DFT results

hexagonal WMo2ReS8 (tungsten molybdenum rhenium sulfide) (P-6m2), +3% uniaxial strain along [11-20] | PBE+D3(BJ) | atomic volume 17.5 Å3/atom
orthorhombic InScTe2H2 (Pmm2) | DFT (LDA) | atomic volume 18.5 Å3/atom
tetragonal SrPbTi2O6 (strontium lead titanium oxide) (P4/mmm), P4/mmm order with 67% unlike pairs | DFT-HSE06 (remark: doubtful: it includes the strain energy of another functional's geometry) | total energy with respect to the Fm-3m-ordered phase 1.001 meV per atom
tetragonal Ge2SeTe (P4/mmm) | DFT-PBEsol (remark: without LO-TO splitting) | highest phonon wavenumber at q = 0 (without LO–TO splitting) 102 cm^-1
orthorhombic Ag6SnSb (silver tin antimonide) (Pmm2), +1% biaxial strain in the (001) plane | DFT-PBE | calculated band-gap energy 0.00 eV
cubic perovskite SnPbO3 (Pm-3m) | LAK (remark: without LO-TO splitting) | highest phonon wavenumber at q = 0 (without LO–TO splitting) 662 cm^-1
trigonal PbCdS2 (lead cadmium sulfide) (P3m1) | WC (remark: doubtful) | reciprocal of the direction-averaged inverse hole effective mass 0.712 m_e
δ′-Al3Li | PET-MAD-S 1.6 (machine-learned potential) (remark: without LO-TO splitting) | highest phonon wavenumber at q = 0 (without LO–TO splitting) 395 cm^-1
hexagonal HfZrMo2N4 (hafnium zirconium molybdenum nitride) (P-6m2), +2% biaxial strain in the (0001) plane | DFT-PBE | atomic volume 11.5 Å3/atom
hexagonal In2GaAs3 (indium gallium arsenide) (P6_3mc) | DFT-PBE | cell length a 4.263 Å | c lattice constant 21.12 Å | ρ_calc 5.237 g cm⁻³ | mean nearest-neighbour distance 2.586 Å | minimum first-shell distance around As 2.504 Å | longest As–X distance (X = first-shell neighbor) 2.687 Å
tetragonal TaP (tantalum phosphide) (I4_1md) | DFT-PBE (remark: doubtful: it includes the strain energy of another functional's geometry) | E_form -0.95 eV per atom
hexagonal NbCrSe2 (niobium chromium selenide) (P-6m2), +2% biaxial strain in the (10-10) plane | DFT-PBEsol (remark: not the ground state; doubtful) | magnetization M 1.06 μB/atom